DFT results

[DFT-HSE06] KCaBi (space group P4/nmm): calculated least direct gap = 1.64 eV, calculated band gap with spin-orbit coupling = 1.20 eV